* MgIr2 (P63/mmc): r2SCAN meta-GGA mean energy for a set of vacant lattice sites 1.57 eV